DFT results

[LAK on r²SCAN geometries] amorphous oxide of In and Ga in the atomic ratio 1:2, Ga atom (bonded to 4 O; 2.95 Å from the defect) at an O vacancy holding two H (charge +2; as one H on metal and a hydroxyl; the missing O was bonded to 3 Ga; nearest metals Ga at 1.8 Å, Ga at 2.3 Å, Ga at 2.7 Å, Ga at 3.0 Å and Ga at 3.0 Å) (remark: such values missed their lab check; a learned potential made the glass): C_Q(⁷¹Ga) = 22.5 MHz
[r2SCAN meta-GGA] amorphous In-Ga-Zn oxide (In:Ga:Zn = 1:1:2), Ga atom (with a share of the trapped electrons; neighbours O at 1.91, 1.94 and 1.94 Å; nearest metal Ga at 2.44 Å; 1.54 Å from the defect) at an O vacancy holding one H (charge -1; as H on metal; the missing O was bonded to 2 Ga and 1 Zn; nearest metals Ga at 1.5 Å, Ga at 1.7 Å, Zn at 2.1 Å, Zn at 3.2 Å and Zn at 3.4 Å) (remark: such values missed their lab check; a learned potential made the glass; metals trap two of the electrons, and in HSE06 such forms are almost never as stable as charge +1): C_Q(⁷¹Ga) = -28.4 MHz, electric field gradient asymmetry parameter = 0.25
[HSE06 on r²SCAN geometries] non-crystalline In–Ga–Zn oxide with [In]:[Ga]:[Zn] = 1:3:2, Ga atom (bonded to 5 O; 3.85 Å from the defect) at interstitial H (charge -1; as H on metal; nearest metals Zn at 1.8 Å, In at 2.0 Å, Zn at 2.6 Å, Ga at 2.8 Å and Ga at 2.9 Å) (remark: such values missed their lab check; a learned potential made the glass; usually not the lowest form at this charge): C_Q(⁷¹Ga) = 4.8 MHz
[r²SCAN with semicore states] amorphous oxide of Ga and Zn in the atomic ratio 5:1, Ga atom (bonded to 5 O at 1.92 to 1.97 Å), defect-free quenched configuration #3 (remark: such values missed their lab check; a learned potential made the glass): C_Q(⁷¹Ga) = 14.2 MHz
[LAK on r²SCAN geometries] amorphous Ga2O3, Ga atom (bonded to 4 O; 3.67 Å from the defect) at an O vacancy with one H 2.4 Å away (charge -1; as H on metal; the missing O was bonded to 4 Ga; the metals nearest to the vacant site are Ga at 1.2 Å, Ga at 1.5 Å, Ga at 3.2 Å, Ga at 3.4 Å and Ga at 3.4 Å) (remark: such values missed their lab check; a learned potential made the glass; metals trap two of the electrons): C_Q(⁷¹Ga) = 15.0 MHz
[HSE06 on r²SCAN geometries] amorphous oxide of Ga and Zn in the atomic ratio 1:1, Ga atom (bonded to 4 O; 3.86 Å from the defect) at an O vacancy (charge +2; the missing O was bonded to 1 Ga and 3 Zn; nearest metals Ga at 2.1 Å, Zn at 2.7 Å, Zn at 2.8 Å, Zn at 2.9 Å and Ga at 3.2 Å) (remark: such values missed their lab check; a learned potential made the glass; includes a lasting rearrangement of the glass): C_Q(⁷¹Ga) = -13.2 MHz
[LAK on r²SCAN geometries] amorphous oxide of Ga and Zn in the atomic ratio 1:2, Ga atom (bonded to 4 O; 3.02 Å from the defect) at an O vacancy (charge +2; the missing O was bonded to 1 Ga and 2 Zn; nearest metals Ga at 1.9 Å, Zn at 2.6 Å, Zn at 3.0 Å, Ga at 3.0 Å and Zn at 3.6 Å) (remark: such values missed their lab check; a learned potential made the glass): C_Q(⁷¹Ga) = 18.4 MHz
[LAK on r²SCAN geometries] amorphous In-Ga-Zn oxide (In:Ga:Zn = 2:3:1), Ga atom (bonded to 4 O; 3.73 Å from the defect) at an O vacancy (charge 0; the missing O was bonded to 1 In, 1 Ga and 1 Zn; nearest metals In at 1.8 Å, Ga at 2.0 Å, Zn at 2.2 Å, In at 3.3 Å and In at 3.5 Å) (remark: such values missed their lab check; a learned potential made the glass; includes a lasting rearrangement of the glass; the sign means little, as η is near 1): C_Q(⁷¹Ga) = 12.6 MHz
[LAK on r²SCAN geometries] amorphous In-Ga oxide (In:Ga = 1:5), Ga atom (bonded to 5 O; 3.86 Å from the defect) at an O vacancy holding one H (charge +1; as H on metal; the missing O was bonded to 1 In and 2 Ga; nearest metals Ga at 1.7 Å, In at 2.2 Å, Ga at 2.8 Å, Ga at 3.0 Å and Ga at 3.3 Å) (remark: such values missed their lab check; a learned potential made the glass; includes a lasting rearrangement of the glass; the sign means little, as η is near 1): C_Q(⁷¹Ga) = 10.4 MHz
[r2SCAN meta-GGA] amorphous oxide of In and Ga in the atomic ratio 2:1, Ga atom (bonded to 5 O; 2.57 Å from the defect) at an O vacancy (charge +2; the missing O was bonded to 1 In and 2 Ga; nearest metals Ga at 2.1 Å, In at 2.2 Å, Ga at 2.6 Å, Ga at 2.8 Å and In at 3.6 Å) (remark: such values missed their lab check; a learned potential made the glass; includes a lasting rearrangement of the glass): C_Q(⁷¹Ga) = 26.7 MHz, electric field gradient asymmetry parameter = 0.54
[LAK on r²SCAN geometries] non-crystalline In–Ga–Zn oxide with [In]:[Ga]:[Zn] = 3:2:1, Ga atom (bonded to 4 O; 2.39 Å from the defect) at interstitial H (charge +1; as a hydroxyl; nearest metals Ga at 2.4 Å, Zn at 2.5 Å, Ga at 2.8 Å, Zn at 2.9 Å and Ga at 3.1 Å) (remark: such values missed their lab check; a learned potential made the glass): C_Q(⁷¹Ga) = -15.8 MHz
[LAK on r²SCAN geometries] non-crystalline In–Ga–Zn oxide with [In]:[Ga]:[Zn] = 1:2:1, Ga atom (bonded to 4 O; 3.09 Å from the defect) at interstitial H (charge -1; as a hydroxyl; nearest metals Zn at 2.2 Å, Ga at 2.2 Å, In at 2.7 Å, Zn at 2.8 Å and Ga at 3.1 Å) (remark: such values missed their lab check; a learned potential made the glass; metals trap two of the electrons, and in HSE06 such forms are almost never as stable as charge +1): C_Q(⁷¹Ga) = 8.8 MHz
[HSE06 on r²SCAN geometries] amorphous oxide of Ga and Zn in the atomic ratio 2:1, Ga atom (neighbours O at 1.88, 1.89, 1.91 and 2.34 Å; H at 1.58 Å; nearest metal Zn at 2.75 Å; 1.58 Å from the defect) at interstitial H (charge -1; as H on metal; nearest metals Ga at 1.6 Å, Zn at 1.9 Å, Ga at 3.0 Å, Ga at 3.3 Å and Ga at 3.6 Å) (remark: such values missed their lab check; a learned potential made the glass; usually not the lowest form at this charge; includes a lasting rearrangement of the glass): C_Q(⁷¹Ga) = -16.3 MHz, electric field gradient asymmetry parameter = 0.72
[r2SCAN meta-GGA] non-crystalline In–Ga–Zn oxide with [In]:[Ga]:[Zn] = 1:4:1, Ga atom (bonded to 5 O; 3.93 Å from the defect) at an O vacancy holding one H (charge -1; as H on metal; the missing O was bonded to 1 In, 2 Ga and 1 Zn; nearest metals Zn at 2.1 Å, In at 2.2 Å, Ga at 2.2 Å, Ga at 2.8 Å and Zn at 3.1 Å) (remark: such values missed their lab check; a learned potential made the glass; it may ionize in a larger cell; metals trap two of the electrons, and in HSE06 such forms are almost never as stable as charge +1): C_Q(⁷¹Ga) = -14.0 MHz, electric field gradient asymmetry parameter = 0.79
[HSE06 on r²SCAN geometries] amorphous In-Ga-Zn oxide (In:Ga:Zn = 1:3:6), Ga atom (bonded to 4 O; 3.87 Å from the defect) at an O vacancy holding one H (charge -1; as H on metal; the missing O was bonded to 1 Ga and 2 Zn; nearest metals Ga at 1.8 Å, Zn at 1.9 Å, Zn at 2.5 Å, Ga at 2.9 Å and Zn at 3.4 Å) (remark: such values missed their lab check; a learned potential made the glass; it may ionize in a larger cell; metals trap two of the electrons, and in HSE06 such forms are almost never as stable as charge +1; the sign means little, as η is near 1): C_Q(⁷¹Ga) = -15.8 MHz
[LAK on r²SCAN geometries] amorphous oxide of In and Ga in the atomic ratio 1:1, Ga atom (bonded to 4 O; 3.70 Å from the defect) at interstitial H (charge -1; as a hydroxyl; nearest metals Ga at 2.4 Å, In at 2.5 Å, In at 2.6 Å, Ga at 3.1 Å and In at 3.2 Å) (remark: such values missed their lab check; a learned potential made the glass; metals trap two of the electrons, and in HSE06 such forms are almost never as stable as charge +1; includes a lasting rearrangement of the glass): C_Q(⁷¹Ga) = 16.2 MHz
[LAK on r²SCAN geometries] non-crystalline In–Ga–Zn oxide with [In]:[Ga]:[Zn] = 3:1:2, Ga atom (bonded to 4 O; 3.38 Å from the defect) at interstitial H (charge -1; as a hydroxyl; nearest metals Zn at 2.4 Å, Zn at 2.5 Å, Ga at 2.9 Å, Ga at 3.2 Å and In at 3.3 Å) (remark: such values missed their lab check; a learned potential made the glass; it may ionize in a larger cell; metals trap two of the electrons, and in HSE06 such forms are almost never as stable as charge +1; includes a lasting rearrangement of the glass): C_Q(⁷¹Ga) = 14.3 MHz
[LAK on r²SCAN geometries] amorphous InGaZnO4 (cooled at 3 K/ps), Ga atom (bonded to 4 O at 1.80 to 1.88 Å), defect-free, quenched sample 6 (remark: such values missed their lab check; a learned potential made the glass): C_Q(⁷¹Ga) = 18.1 MHz
[LAK on r²SCAN geometries] amorphous Ga-Zn oxide (Ga:Zn = 1:5), Ga atom (bonded to 5 O; to 4 O without the defect; 3.81 Å from the defect) at an O vacancy (charge +2; the missing O was bonded to 1 Ga and 2 Zn; nearest metals Zn at 1.8 Å, Zn at 1.8 Å, Ga at 2.9 Å, Zn at 3.1 Å and Zn at 3.5 Å) (remark: such values missed their lab check; a learned potential made the glass; the sign means little, as η is near 1): C_Q(⁷¹Ga) = 11.8 MHz
[LAK on r²SCAN geometries] amorphous In-Ga oxide (In:Ga = 3:1), Ga atom (bonded to 4 O at 1.83 to 1.93 Å), defect-free, quenched sample 7 (remark: such values missed their lab check; a learned potential made the glass; the sign means little, as η is near 1): C_Q(⁷¹Ga) = -17.1 MHz
[LAK on r²SCAN geometries] non-crystalline In–Ga–Zn oxide with [In]:[Ga]:[Zn] = 4:2:3, Ga atom (neighbours O at 1.91, 1.93, 1.98, 2.00 and 2.13 Å; H at 1.73 Å; nearest metal Ga at 2.72 Å; 1.73 Å from the defect) at an O vacancy with one H 2.8 Å away (charge -1; as H on metal; the missing O was bonded to 3 In; the metals nearest to the vacant site are In at 1.9 Å, In at 2.0 Å, In at 2.5 Å, In at 3.1 Å and In at 3.2 Å) (remark: such values missed their lab check; a learned potential made the glass; metals trap two of the electrons, and in HSE06 such forms are almost never as stable as charge +1): C_Q(⁷¹Ga) = -15.4 MHz, electric field gradient asymmetry parameter = 0.34
[r2SCAN meta-GGA] non-crystalline In–Ga–Zn oxide with [In]:[Ga]:[Zn] = 2:1:1, Ga atom (bonded to 5 O; 3.81 Å from the defect) at an O vacancy holding one H (charge -1; as H on metal; the missing O was bonded to 1 In, 1 Ga and 1 Zn; nearest metals Zn at 1.5 Å, Ga at 1.8 Å, In at 2.0 Å, Ga at 2.7 Å and Zn at 3.5 Å) (remark: such values missed their lab check; a learned potential made the glass; the structure isn't a minimum in HSE06; it may ionize in a larger cell; metals trap two of the electrons, and in HSE06 such forms are almost never as stable as charge +1): C_Q(⁷¹Ga) = -8.6 MHz, electric field gradient asymmetry parameter = 0.55